Calculations on Ge₅SnN₈ (space group R-3m, rhombohedral) with GGA-PBEsol (remark: doubtful) yield a lattice thermal conductivity κL along c at room temperature of 32.88 W/mK.
Calculations on GaAl3B2P6 (space group P3m1) with GGA-PBEsol yield a me* of 0.41 m0.
With r²SCAN, we obtain for Y₂LuAlO (space group P4/mmm, tetragonal) (5 GPa) a density of states N(E) averaged over approximately EF ± 0.2 eV of 0.552 states/eV per atom.
Calculations on ZrTa₂C (space group Cmmm, orthorhombic) with GGA-PBEsol yield a V/N of 16 Å^3/atom.
With r2SCAN+rVV10, we obtain for Ta₃NbRh₄In₂ (space group Amm2, orthorhombic) ((010) biaxial strain, ε = +0.8%) a density of states N(E) averaged over approximately EF ± 0.2 eV of 0.697 states/eV per atom.
Calculations on La₂Cu₂SbP (space group P-6m2, hexagonal) with r²SCAN yield a density of states N(E) averaged over approximately EF ± 0.2 eV of 0.749 states/eV per atom, a Drude plasma energy ħω_p averaged over directions of 3.054 eV, an in-plane Drude plasma frequency of 3.457 eV, a c-axis Drude plasma frequency of 2.021 eV, a ⟨ρλ⟩ (orientational average) of 17.88 10⁻¹⁶ Ω m² and an in-plane ρλ product of 14.75 10⁻¹⁶ Ω m².
Calculations on KY₂NbO₆ (space group C2/m, monoclinic) (cell parameters taken from KLa₂NbO₆) with r²SCAN yield a lowest zone-center optical phonon frequency (negative if imaginary) of -47.41 1/cm.
With r²SCAN, we obtain for antifluorite Ca₂Sn a Voigt-Reuss-Hill Poisson ratio ν_VRH of 0.217, an isotropic aggregate VP of 4.568 km s⁻¹, a vt (polycrystal) of 2.747 km s⁻¹ and a θD^el of 274.2 K.
Calculations on Mg₂HfTiO₆ (space group R3, rhombohedral) (+0.75% strain applied along the [0001] axis) with r²SCAN yield a V/N of 11 Å^3/atom.
With r²SCAN, we obtain for MgZn4SeTe4 (space group R3m) (at 1 GPa) a lattice constant a of 4.276 Å, a lattice parameter c of 52.67 Å, a density of 5.228 g cm⁻³, a mean nearest-neighbour distance of 2.589 Å, a shortest Te–X distance (X in the first shell) of 2.623 Å and a longest Te–neighbour distance in the first coordination sphere of 2.774 Å.
With r2SCAN+D3(BJ), we obtain for Mg6Ga2N (space group Fm-3m) a theoretical band gap of 0.0 eV.
Calculations on Sr₂CdO₂Br₂ (space group C2/m, monoclinic) with GGA-PBEsol yield a θD^el of 215.4 K.
Calculations on NbW7 (space group P4/mmm) with MS2 (remark: doubtful) yield a density of states N(E) averaged over approximately EF ± 0.2 eV of 0.367 states/eV per atom.
With r²SCAN, we obtain for Hf₄W (space group I4/m, tetragonal) a V/N of 21 Å^3/atom.
With TPSSh, we obtain for AlBP₂ (space group P-4m2, tetragonal) (4 GPa) a V/N of 15 Å^3/atom.
With GGA-PBEsol, we obtain for InAlB₂Sb₃P (space group Pmm2, orthorhombic) a density of states N(E) averaged over approximately EF ± 0.4 eV of 0.232 states/eV per atom, a modulus of rigidity (Hill average) of 33.56 GPa, a Hill-averaged Young's modulus of 86.74 GPa, a maximum zone-centre vibrational frequency of the computational cell of 598.3 1/cm, a mixing enthalpy with respect to Pmm2 InAlB₂P₄ and Pmm2 InAlB₂Sb₄ of 20.73 meV atom⁻¹ and a Voigt-Reuss-Hill Poisson ratio ν_VRH of 0.292.
Calculations on RuSF (space group P3m1, trigonal) with r2SCAN+SOC yield a density of states N(E) averaged over approximately EF ± 0.2 eV of 0.456 states/eV per atom, a maximum site-projected spin moment of 0.629 Bohr magnetons and a largest magnitude of the atomic orbital moment μL of 0.014 Bohr magnetons.
Calculations on LaTiN₂ (space group R-3m, rhombohedral) with r²SCAN yield a formation energy of -1.5 eV atom⁻¹.
With GGA-PBEsol, we obtain for Zr₂VC₃ (space group P4/mmm, tetragonal) a lowest zone-center optical phonon frequency (negative if imaginary) of 93.92 1/cm.
Calculations on HfTi₂SiC₄ (space group P3m1, trigonal) ((0001) biaxial strain, ε = +1.6%) with TM yield a theoretical band gap of 0.8 eV.
With PET-OMAD-S (machine-learned potential), we obtain for TaMo2Ga (space group P4/mmm) a formation energy of -0.1 eV atom⁻¹.
Calculations on ReCrB₂ (space group Amm2, orthorhombic) with GGA-PBEsol yield a V/N of 9 Å^3/atom.
Calculations on Li4Co (space group I4/m) with AM05 yield a density of states N(E) averaged over approximately EF ± 0.2 eV of 0.678 states/eV per atom, a degree of spin polarisation around EF of -45.63 % and a maximum site-projected spin moment of 1.493 Bohr magnetons.
Calculations on RuSi (space group Cmcm) (on the lattice of PtSi) with HSE yield a density of states N(E) averaged over approximately EF ± 0.2 eV of 0.570 states/eV per atom and a ⟨vF⟩ of 4.844 10⁵ m/s.
With MACE-MPA-0 (machine-learned potential), we obtain for Ta₈CoSi₃ (space group P422, tetragonal) a lowest zone-center optical phonon frequency (negative if imaginary) of 82.02 1/cm.
Calculations on Sc3Se2SF3 (space group R32) with r²SCAN yield a me* of 0.37 m0.
Calculations on BaInSnH (space group P3m1, trigonal) with GGA-PBEsol yield a θD^el of 242.0 K.
Calculations on CBrN (space group Pmmn, orthorhombic) (8 GPa) with rVV10 yield a lowest zone-center optical phonon frequency (negative if imaginary) of 94.11 1/cm.
With r²SCAN, we obtain for NbO-type WN a density of states N(E) averaged over approximately EF ± 0.2 eV of 0.257 states/eV per atom, a Drude plasma energy ħω_p averaged over directions of 5.477 eV and a ⟨ρλ⟩ (orientational average) of 12.01 10⁻¹⁶ Ω m².
With GGA-PBEsol, we obtain for Zr8AgAuGa2 (space group P422) a V/N of 20 Å^3/atom.
With PET-OMat-S (machine-learned potential), we obtain for WFeCoSi (space group F-43m) (on the lattice of NbFeCoSi) (remark: without LO-TO splitting) a highest phonon wavenumber at q = 0 (without LO–TO splitting) of 250 1/cm.
Calculations on KSnSeS₂ (space group P1, triclinic) with GGA-PBEsol yield a static dielectric constant ε0 of 13.